At the r²SCAN+SOC level, Bi4GeSe7 [P-3m1, no. 164] shows a valence-band spin splitting of 0.00 meV, a coefficient α of the SOC-induced valence-band spin splitting of 0.00 eV Å, a magnitude of the conduction-band spin splitting of 0.00 meV and a k-linear conduction-band spin-splitting coefficient of 0.00 eV Å.

According to DFT-r2SCAN, SrRh2As2 [P4/nmm, no. 129] has a saturation magnetization of 0.040 T and a spin polarization at EF of 15 %.